Simulation summary

According to PET-OMat-S (machine-learned potential), HfZr<sub>2</sub>CN<sub>2</sub> (#164) has a softest optical mode frequency at q = 0 (negative if unstable) of 101.5 cm⁻¹. At the PET-OMat-S (machine-learned potential) level, CoAuAl<sub>3</sub> (#156) shows a softest optical mode frequency at q = 0 (negative if unstable) of 117.6 cm⁻¹. According to GGA-PBEsol, ordered Ga<sub>0.2</sub>Al<sub>0.8</sub>P<sub>0.4</sub>Sb<sub>0.6</sub> (#160) has a softest optical mode frequency at q = 0 (negative if unstable) of 38.81 cm⁻¹. At the PET-MAD-S 1.6 (machine-learned potential) level, HfPtGe<sub>2</sub> (#31) shows a softest optical mode frequency at q = 0 (negative if unstable) of 51.65 cm⁻¹. At the GGA-PBE level, AuCuSn<sub>2</sub> (#164) shows a softest optical mode frequency at q = 0 (negative if unstable) of 77.33 cm⁻¹. At the SevenNet-l3i5 (machine-learned potential) level, ordered Ta<sub>0.25</sub>Nb<sub>0.75</sub>O<sub>2</sub> (#65) shows a softest optical mode frequency at q = 0 (negative if unstable) of 63.15 cm⁻¹. At the MACE-MPA-0 (machine-learned potential) level, Si<sub>9</sub>C (#44) shows a softest optical mode frequency at q = 0 (negative if unstable) of 108.8 cm⁻¹. According to SevenNet-0 (machine-learned potential), titanium orthosilicate (TiSiO<sub>4</sub>) (#65) has a softest optical mode frequency at q = 0 (negative if unstable) of 163.4 cm⁻¹.